First-principles data

clean Cu(110), reaction MoO2Cl2 → MoO2Cl* + Cl* (dissociative adsorption), in-plane supercell area 1.08 nm² by r2SCAN+rVV10 (remark: not checked against measurements; a structure isn't fully relaxed) -> best-site reaction energy, separated reactants to product (best of the sites found) -3.12 eV
surface reaction CH₃N(CH₃)CH₂CH₂NCH₃_ads → CH₃N(CH₃)CH₂CH₂NCH₂_ads + H_ads on NiSi(111), Ni/Si termination by optB88-vdW//rev-vdW-DF2 (remark: not checked against measurements) -> energy change of the surface reaction, each species adsorbed on its own -0.20 eV
reaction Co(acac)2* → Co(CH3C(O)CHC(CH2)O)(acac)* + H* on Al/Co-terminated CoAl(110), acac: acetylacetonate by RPBE//rev-vdW-DF2 (remark: this method puts whole depositions too far uphill; the program warned about an electronic state) -> energy change of the surface reaction, each species adsorbed on its own -1.02 eV
amorphous InGaZnO₄ with 6.9 OH per 100 Å² of surface, reaction [C4H9S]* + HfCl4 → Cl* + [C4H9S]HfCl3 at a full inhibitor layer of butanethiol (bound by BuSH + OH* → C4H9S* + H2O; 5.2 per nm²), less one molecule per cell,, in-plane cell area 1.16 nm² by rev-vdW-DF2//r2SCAN+rVV10 (remark: not checked against measurements; in the adsorbed product the ligand only bridges to the surface; one patch of a glass that a learned potential made; the slab has a lower form) -> reaction energy before product desorption, relative to the separated reactants -0.53 eV
Langmuir–Hinshelwood reaction SiH₄* + F* → SiH₃* + HF* on the Si termination of PtSi(011) (axis convention b < a < c) by optB88-vdW//rev-vdW-DF2 (remark: not checked against measurements) -> energy change of the surface reaction, each species adsorbed on its own 0.98 eV
amorphous SiO₂ with 4.1 OH per 100 Å² of surface, reaction phenol → OPh* + H* (by O-H scission, opening one of the surface's Si-O bonds), in-plane cell area 1.45 nm² by ωB97M-V//r2SCAN+rVV10 (remark: not checked against measurements; one patch of a glass that a learned potential made; the slab has a lower form) -> reaction energy before product desorption, relative to the separated reactants -0.91 eV
SiF₄(ads) → SiF₃(ads) + F(ads) on tetragonal MoSi₂(110) (Mo/Si termination) by rev-vdW-DF2 (remark: not checked against measurements) -> energy change of the surface reaction, each species adsorbed on its own -0.52 eV
Si(100)(2×1)-F, one F atop each dimer atom, etch step (*Si)2SiF2 → the surface without it + SiF2(g) (SiF2 leaving; once the site has reacted with 1 F2), 1.18 nm² slab cell by r2SCAN+rVV10 (remark: not checked against measurements) -> ΔEr for forming the adsorbed products, before they desorb 2.82 eV
H₂* → 2 H* on H-precovered Rh(111) (7.9 H/nm²), slab cell with a surface area of 1.01 nm² by rev-vdW-DF2 (remark: not checked against measurements) -> energy change of the surface reaction, each species adsorbed on its own -0.54 eV
pristine (100) surface of TiN, reaction SiMe3Cl → C3H8ClSi* + H* (by C-H scission, with the H going to the surface's N; SiMe3Cl = chlorotrimethylsilane), in-plane cell area 1.16 nm² by RPBE//r2SCAN+rVV10 (remark: not checked against measurements; its electronic state is in doubt) -> reaction energy before product desorption, relative to the separated reactants 1.43 eV
amorphous SiOCN with 11% H (modelled as Si40O40N18C10H14), reaction Si-C + H2 → Si-H + H-C of one molecule with one Si-C bond, at one 1.93 Å bond picked as typical, with the attacked Si bonded to 1 O, 1 N and 2 C, and the leaving C to 4 Si at angles of 102°, 107° and 113° to the bond by rev-vdW-DF2 on r2SCAN+rVV10 geometries (remark: the same calculation in r2SCAN+rVV10 missed its lab check on reaction energies; the glass is a bond-switching model) -> net reaction energy E_rxn (reference: molecule in vacuum and empty glass matrix, negative values favorable) 1.25 eV
elementary step cyclo[C(CHCH)CCHCHCHCH]* → cyclo[C(CCH)CCHCHCHCH]* + H* on the Ru(101̄5) surface by r2SCAN+rVV10//rev-vdW-DF2 (remark: not checked against measurements) -> energy change of the surface reaction, each species adsorbed on its own -0.43 eV
amorphous TiO₂ with 4.1 OH per 100 Å² of surface, reaction HfCl4 → HfCl3* + Cl*, in-plane cell area 1.46 nm² by HSE06-D3(BJ)//r2SCAN+rVV10 (remark: not checked against measurements; one patch of a glass that a learned potential made; other bonds change too) -> reaction energy before product desorption, relative to the separated reactants -1.84 eV
the reaction TiI4* + SiI3* → TiI3* + SiI4* on Si-terminated TiSi(210) (axes b < c < a) by RPBE//rev-vdW-DF2 (remark: this method puts whole depositions too far uphill; an adsorbate has partly split) -> energy change of the surface reaction, each species adsorbed on its own 0.18 eV
reaction CHNH2* → CHNH* + H* on Si-terminated ZrSi2(021) (axes c < a < b) by r2SCAN+rVV10//rev-vdW-DF2 (remark: not checked against measurements) -> energy change of the surface reaction, each species adsorbed on its own -0.30 eV
breakdown of Co(CO)(NO) already adsorbed on cobalt (0001) into Co(NO)* and CO* by optB88-vdW//rev-vdW-DF2 (remark: this method puts whole depositions too far uphill; a ligand is bound by another atom than usual) -> energy change of the surface reaction, each species adsorbed on its own 0.19 eV